DFT results

GdFeSi [P4/nmm] by r²SCAN => net magnetic moment μ 1.8 μB/atom; vs experiment: saturation moment per atom 2.37 μB (PbFCl type)
B6 Hf1 Ti2 [P6/mmm] by r²SCAN => net magnetic moment μ 0.0 μB/atom
Au3 P2 Rb3 [R-3m] by PBE => net magnetic moment μ 0.0 μB/atom
Cl4 Cs2 Mo1 [P4/mmm] by r2SCAN+U+rVV10 => net magnetic moment μ 0.0 μB/atom
γ-GaSe [R3m] by rev-vdW-DF2 => net magnetic moment μ 0.0 μB/atom
Cs3 F6 Y1 [R-3] by r²SCAN => net magnetic moment μ 0.0 μB/atom
Co2V4O13 [C2/m] by r2SCAN+U => net magnetic moment μ 0.0 μB/atom
Cd1 Ge1 O3 [I-42d] by r²SCAN => net magnetic moment μ 0.0 μB/atom
Bi2 Br9 Rb3 [P1] by r2SCAN+rVV10 => net magnetic moment μ 0.0 μB/atom
YAs [F-43m] by HSE06 => net magnetic moment μ 0.0 μB/atom
CsRbGeF6 [P312] by HSE06 => net magnetic moment μ 0.0 μB/atom
ordered Rb0.5K0.5Sn [Cc] by r²SCAN => net magnetic moment μ 0.0 μB/atom
Si2H6S [Pnn2] by r2SCAN+D4 => net magnetic moment μ 0.0 μB/atom
Na1 O4 P1 Zn1 [P21/c] by PBEsol => net magnetic moment μ 0.0 μB/atom
VMnB2 [Amm2] by r²SCAN => net magnetic moment μ 0.5 μB/atom
C2 Zr3 [Fddd] by r²SCAN => net magnetic moment μ 0.0 μB/atom
Al4 Fe1 In1 Sc1 [P4/mmm] by r²SCAN => net magnetic moment μ 0.0 μB/atom
Bi2 Cl1 O4 Y1 [P4/mmm] by r²SCAN => net magnetic moment μ 0.0 μB/atom
Ba2CoTi2O7 [C2/c] by r2SCAN+U => net magnetic moment μ 0.0 μB/atom
V3SeCl7 [P3m1] by r2SCAN+U+rVV10 => net magnetic moment μ 0.0 μB/atom
MnZrS2 [P63/mmc] by r²SCAN => net magnetic moment μ 0.0 μB/atom
RbGdPt6B2 [P6/mmm] by r²SCAN => net magnetic moment μ 0.0 μB/atom
Ca1 N2 Sn1 [R-3m] by r²SCAN => net magnetic moment μ 0.0 μB/atom
Co1 O6 Ru1 Sc2 [R3] by r2SCAN+U => net magnetic moment μ 0.0 μB/atom